Computed values

When a (201)-oriented surface of Ni<sub>3</sub>Zn<sub>2</sub>O<sub>8</sub> [C2/m, no. 12] (terminated by a half layer of Ni, with 2 O beneath, from the bulk band edges) is calculated with r²SCAN+U, the conduction band minimum below the vacuum level is 5.45 eV.